At the r2SCAN+rVV10 level, bixbyite In2O3 shows a density of 7.10 g/cm³, an energy above competing phases of -530 meV/atom and a cohesive energy of 4.68 eV/atom. In experiments on it, the density is 7.2 g/cm³ and the cohesive energy is 4.4626 eV per atom (cubic, 0 K).
According to r²SCAN, Ca2Hf7O16 (space group P-31m) has a density of 8.58 g/cm³, an energy above competing phases of 69 meV/atom and a cohesive energy of 7.44 eV/atom. When Ca2Hf7O16 (R-3) is measured, the density is 8.346 g/cm³ (powder).
At the r²SCAN level, TiGeF6 (space group P-1, No. 2) shows a density of 3.16 g/cm³, an energy above competing phases of -12 meV/atom and a cohesive energy of 4.83 eV/atom.
At the r²SCAN level, L12 Ni3Pd shows a density of 9.99 g/cm³, a cohesive energy of 4.48 eV/atom and a states at Fermi level of 1.24 per eV per atom.
According to r²SCAN, Cu2HfS3 (space group P31c, No. 159) has a density of 6.21 g/cm³, an energy above competing phases of -14 meV/atom and a cohesive energy of 4.87 eV/atom.
At the r2SCAN+D4 level, monoclinic LaBiOS2 shows a density of 6.18 g/cm³.
At the r²SCAN level, KIr3O6 (space group P63/m, No. 176) shows a density of 7.34 g/cm³, an energy above competing phases of 109 meV/atom, a cohesive energy of 4.86 eV/atom and a states at Fermi level of 0.70 per eV per atom.
According to r2SCAN+rVV10, CaBe2As2 (space group P-3m1, No. 164) has a density of 3.95 g/cm³, an energy above competing phases of -116 meV/atom and a cohesive energy of 3.99 eV/atom.
At the r2SCAN+U level, InWO4 (space group P2/c, No. 13) shows a density of 8.39 g/cm³.
At the r²SCAN level, ZrNbNi3Si (space group R3m) shows a density of 7.98 g/cm³, an energy above competing phases of 84 meV/atom, a cohesive energy of 5.66 eV/atom and a states at Fermi level of 0.86 per eV per atom.
At the r²SCAN level, Ni2GeSb (space group Pmmn, No. 59) shows a density of 8.40 g/cm³, an energy above competing phases of 27 meV/atom, a cohesive energy of 4.16 eV/atom and a states at Fermi level of 0.57 per eV per atom.
According to r²SCAN, Rb2InGaF6 (space group Fm-3m) has a density of 4.36 g/cm³, an energy above competing phases of 59 meV/atom and a cohesive energy of 3.97 eV/atom.
According to r2SCAN+rVV10, KLaCu2Sb2S6 (space group Pmn21, No. 31) has a density of 4.60 g/cm³, an energy above competing phases of 48 meV/atom and a cohesive energy of 4.05 eV/atom.
At the r2SCAN+rVV10 level, InPa2O6 (space group P-3m1) shows a density of 8.87 g/cm³, an energy above competing phases of 101 meV/atom and a cohesive energy of 7.00 eV/atom.
According to r²SCAN, HfV2C2 (space group R-3m, No. 166) has a density of 8.73 g/cm³, an energy above competing phases of 132 meV/atom, a cohesive energy of 6.83 eV/atom and a states at Fermi level of 0.35 per eV per atom.
According to r2SCAN+rVV10, La2YMgO5Cl (space group P21/c, No. 14) has a density of 5.58 g/cm³, an energy above competing phases of 69 meV/atom and a cohesive energy of 6.54 eV/atom.
At the r²SCAN level, Ba9Ni4Sn5O27 (space group Cm) shows a density of 6.49 g/cm³, an energy above competing phases of 34 meV/atom and a cohesive energy of 5.09 eV/atom.
At the r²SCAN level, LaZnSi (space group P-6m2, No. 187) shows a density of 5.69 g/cm³, an energy above competing phases of -34 meV/atom, a cohesive energy of 4.08 eV/atom and a states at Fermi level of 0.61 per eV per atom.
At the r²SCAN level, Ba2Ca3C3P2 (space group Pnma, No. 62) shows a density of 3.62 g/cm³, an energy above competing phases of 43 meV/atom and a cohesive energy of 4.74 eV/atom.
At the r2SCAN+rVV10 level, Mg2Cd2OF6 (space group Fd-3m, No. 227) shows a density of 5.16 g/cm³, an energy above competing phases of -24 meV/atom and a cohesive energy of 4.37 eV/atom.
According to HSE, half-Heusler MgNiSb has a density of 6.23 g/cm³ and an energy above competing phases of -37 meV/atom.
At the GGA-PBEsol level, Cs3Nb8O12 (space group I4mm, No. 107) shows a density of 6.40 g/cm³, an energy above competing phases of 125 meV/atom and a states at Fermi level of 0.37 per eV per atom.
According to GGA-PBEsol, La2Tm3Ru2 (space group C2/c, No. 15) has a density of 9.23 g/cm³ and a states at Fermi level of 0.95 per eV per atom.
At the r2SCAN+rVV10 level, K11Zn8InF28 (space group C2/m, No. 12) shows a density of 3.88 g/cm³, an energy above competing phases of 24 meV/atom and a cohesive energy of 3.90 eV/atom.
According to r²SCAN, B3 BeTe has a density of 5.01 g/cm³ and a cohesive energy of 3.50 eV/atom. As measured, it has a density of 5.09 g/cm³ (zincblende, calculated (X-ray) density) and a cohesive energy of 661 kJ/mol (heats of formation).
At the r²SCAN level, Na3SbO4 (space group P2/c, No. 13) shows a density of 4.36 g/cm³, an energy above competing phases of -95 meV/atom and a cohesive energy of 3.97 eV/atom.
According to r²SCAN, ScTi5N4 (space group C2/m, No. 12) has a density of 4.78 g/cm³, an energy above competing phases of 31 meV/atom, a cohesive energy of 6.34 eV/atom and a states at Fermi level of 0.42 per eV per atom.
At the r2SCAN+rVV10 level, RuSiTe (space group P21/c, No. 14) shows a density of 7.49 g/cm³, an energy above competing phases of 271 meV/atom, a cohesive energy of 4.89 eV/atom and a states at Fermi level of 0.57 per eV per atom.
According to r2SCAN+rVV10, Li2CdSnSe4 (space group I-42m, No. 121) has a density of 4.54 g/cm³, an energy above competing phases of -18 meV/atom and a cohesive energy of 3.27 eV/atom. When Li2CdSnSe4 (orthorhombic) is measured, the density is 4.511 g/cm³ (calculated from X-ray cell).
At the r²SCAN level, NaMnW2O8 (space group P-1, No. 2) shows a density of 6.74 g/cm³, an energy above competing phases of 1 meV/atom and a cohesive energy of 5.87 eV/atom.
According to r²SCAN, CaAgTlIn (space group Pnma, No. 62) has a density of 7.81 g/cm³, an energy above competing phases of 12 meV/atom, a cohesive energy of 2.71 eV/atom and a states at Fermi level of 0.32 per eV per atom.
According to r²SCAN, Sc6Ni5 (space group Immm, No. 71) has a density of 5.08 g/cm³, an energy above competing phases of 31 meV/atom, a cohesive energy of 4.71 eV/atom and a states at Fermi level of 0.67 per eV per atom.